First-principles data

[HSE06] thallium mercury tin telluride (Tl2HgSnTe4) (I-42m), (100)-oriented surface, 12.6 Å film: E_surf = 0.12 J/m^2
[HSE06] Ti3InN (C2/m), (010) surface, 4.1 Å film (remark: doubtful: it includes the strain energy of another functional's geometry): E_surf = 1.70 J/m^2
[PBEsol] silver permanganate (010) surface (P2_1/c), 8.3 Å film: E_surf = 0.21 J/m^2
[PBEsol] Sr3Co2O4Cl2 (101) surface (I4/mmm), 7.6 Å film: E_surf = 0.82 J/m^2